ωB97M-V//r2SCAN+rVV10 gives the reaction O-Hf(NEtMe)3* + H2O → O-Hf(NEtMe)2(OH)* + HNEtMe (co-reactant's ligand exchange; following O-H* + Hf(NEtMe)4 → O-Hf(NEtMe)3* + HNEtMe; the grafted Hf is bonded to two O and one OH of the surface) on hydroxylated m-HfO2(001), OH_br density = 7.6 nm⁻² (br = bridging) (1.06 nm² cell) (remark: r2SCAN+rVV10 missed its lab check on barriers; a higher saddle may lie on the way; the barrier may be largely the molecule's release from another site) an activation barrier (from the adsorbed state) of 0.95 eV, a transition-state energy (relative to the separated reactants) of -0.03 eV and a reverse barrier (from the adsorbed products) of 1.17 eV. rev-vdW-DF2//r2SCAN+rVV10 gives the etch step (*Si)2(*SiCl)SiCl → (*Si)2SiCl2 + *Si (Cl moving from its neighbour; once the site has reacted with 1 Cl2) on dimer-reconstructed clean (100) surface of silicon, p(2×2) with buckled dimers (1.18 nm² cell) (remark: r2SCAN+rVV10 missed its lab check on barriers) an activation barrier of 1.63 eV. rev-vdW-DF2//r2SCAN+rVV10 gives the reaction O-H* + MoCl5 → O-MoCl4* + HCl at a full inhibitor layer of acetylacetone (enol) (bound by Hacac + OH* → C5H7O2* + H2O; 3.0 per nm²) on m-ZrO2(-111) hydroxylated with 4.5 bridging OH nm⁻² (1.33 nm² cell) (remark: not checked against measurements; an unconfirmed saddle; the adsorbed precursor is ionized, so this holds only at about one per cell) an activation barrier (from the adsorbed state) of 2.00 eV. rev-vdW-DF2//r2SCAN+rVV10 predicts that the reaction Ru(C6H6)(chd) → Ru(chd)* + C6H6* (Ru(C6H6)(chd) = (benzene)(1,3-cyclohexadiene)ruthenium) at a full inhibitor layer of acetylacetone (enol) (bound by Hacac → C5H7O2* + ½ H2; 3.4 per nm²), less one molecule per cell, on bare TiN(100) surface (1.78 nm² cell) (remark: not checked against measurements; from a constrained structure, not a true saddle; its electronic state is in doubt) has an activation barrier (from the adsorbed state) of 1.71 eV. r2SCAN+rVV10 gives the reaction Ru(tmm)(CO)3 → Ru(tmm)(CO)2* + CO (Ru(tmm)(CO)3 = tricarbonyl(trimethylenemethane)ruthenium) on Cu native-oxide surrogate, Cu2O(100) with 5.6 bridging OH per square nanometer (1.43 nm² cell) (remark: this method missed its lab check on barriers; the saddle may be that of another motion) an activation barrier (from the adsorbed state) of 1.18 eV and a transition-state energy (relative to the separated reactants) of 0.46 eV. ωB97M-V//r2SCAN+rVV10 predicts that the etch step (*N)3SiF + H2O(g) → (*N)2SiF(OH) + *NH (H2O breaking the Si-N back bond) on amorphous Si3N4 with 4.3 NH2 and 4.3 NH per nm² (at a site where one Si atom starts bonded to F at 1.59, N at 1.73, N at 1.76, N at 1.78 Å, 1.16 nm² cell) (remark: r2SCAN+rVV10 missed its lab check on barriers; its edge-sharing tetrahedra may be unusually reactive; one patch of a glass that a learned potential made; one site of one small amorphous model; the surface is metastable, as it has a lower form) has an activation barrier (from the adsorbed state) of 1.13 eV, a transition-state energy (relative to the separated reactants) of 0.53 eV and a reverse barrier of 2.14 eV. RPBE//r2SCAN+rVV10 predicts that the ligand transfer F* + SOCl2 → Cl* + SOFCl, which hands Cl to a top Zn atom (originally bonded to 4 F and 1 O) on fluorinated w-ZnO(10-10) (11.9 F/nm²) (1.34 nm² cell) (remark: r2SCAN+rVV10 missed its lab check on barriers; the surface is metastable, as it has a lower form) has an activation barrier (from the adsorbed state) of 0.98 eV, a transition-state energy (relative to the separated reactants) of 1.67 eV and a reverse barrier (from the adsorbed products) of 0.24 eV. optB88-vdW//r2SCAN+rVV10 gives the reaction Et2S2 → C2H5S* + C2H5S* (Et2S2 = diethyl disulfide) on clean Cu(111) (0.88 nm² cell) (remark: r2SCAN+rVV10 missed its lab check on barriers; crowded by its periodic images) an activation barrier (from the adsorbed state) of 0.19 eV and a transition-state energy (relative to the separated reactants) of -1.01 eV. HSE06-D3(BJ)//r2SCAN+rVV10 with a CCSD(T) cluster correction predicts that the reaction H(g) + CH3* → CH4(g) (abstraction by a radical) at a surface Si atom on otherwise H-covered (0001) surface of 4H-SiC (a neighbouring Si bears H, 0.98 nm² cell) (remark: r2SCAN+rVV10 missed its lab check on barriers) has an activation barrier (from the adsorbed state) of 1.18 eV, a transition-state energy (relative to the separated reactants) of 1.16 eV and a reverse barrier (from the adsorbed products) of 2.00 eV. HSE06-D3(BJ)//r2SCAN+rVV10 predicts that the reaction O-H* + Si2H6 → O-SiH2(SiH3)* + H2 on methylated amorphous SiO2 (a model of SiOCH), with 2.8 Si-CH3 and 1.4 OH per nm² (1.45 nm² cell) (remark: r2SCAN+rVV10 missed its lab check on barriers; one patch of a glass that a learned potential made; the slab may have a lower form) has an activation barrier (from the adsorbed state) of 1.66 eV and a transition-state energy (relative to the separated reactants) of 1.09 eV. RPBE//r2SCAN+rVV10 predicts that the reaction BuPO3H2 → C4H10O3P* + H* (by C-H scission; BuPO3H2 = butylphosphonic acid) on clean Co(0001) (1.47 nm² cell) (remark: r2SCAN+rVV10 missed its lab check on barriers) has an activation barrier (from the adsorbed state) of 1.14 eV and a transition-state energy (relative to the separated reactants) of 1.34 eV. r2SCAN+rVV10 gives the etch step (*Ge)GeF3 + H2O(g) → *GeH + GeF3(OH)(g) (H2O breaking the last Ge-Ge back bond; once the site has reacted with 2 HF) on H-terminated Ge(100)-(2×1) (one H per dimer atom) (1.28 nm² cell) (remark: this method missed its lab check on barriers) an activation barrier (from the adsorbed state) of 2.14 eV and a transition-state energy (relative to the separated reactants) of 1.77 eV.